We ran PBEsol ΔSCF on HSE06+D3(BJ) geometries on a Mo atom (bonded to 5 S at 2.36 to 2.38 Å; 2.3 Å from the defect's centre; 3.0 Å into the monolayer MoS2 from the other interface) at an S vacancy (charge -1; spin moment 1 μB; 1.6 Å into the monolayer MoS2 from the interface) in a stack of a-Al₂O₃/ML-MoS₂ (remark: atoms' shifts narrowly missed their lab check; one small model of the interface) and found that its initial-state part of the Mo 3d shift (relative to the same atom without the defect) is -0.56 eV.